First-principles data

compound & symmetry & method & result \\
\hline
Ac(OH)S & P3m1 & r2SCAN & quadrupole coupling size (S) 1.64 MHz; highest NQR line (S) 0.822 MHz \\
Au1 Ge1 Mg4 & P4/mmm, tetragonal & r2SCAN & quadrupole coupling size (Ge) 11.9 MHz; highest NQR line (Ge) 1.98 MHz \\
Ca2Pt4GeAs3 & P-4m2 & r2SCAN & quadrupole coupling size (Ge) 36.4 MHz; highest NQR line (Ge) 6.07 MHz \\
Ca1 Cu5 In2 & Immm, orthorhombic & r2SCAN & quadrupole coupling size (In) 247 MHz; highest NQR line (In) 41.1 MHz \\